## Mo(110) with half a monolayer of O adsorbed at three-fold hollows in a (2×1) pattern, surface Mo atom (bonded to 2 O and 10 Mo, and to O of the adsorbate; 1.1 Å below the adsorbate-free surface's top heavy atom) beside the adsorbed product of the step MeOH → OMe* + H* (MeOH dissociates at a bond to H), at a coverage of 0.89/nm²
r2SCAN on r2SCAN+rVV10 geometries results
remark: the product may have lower forms
Bader atomic charge q(Mo) in the electronic ground state: 0.82 e
QTAIM charge of Mo in the presence of the core hole, including the hole's charge: 0.35 e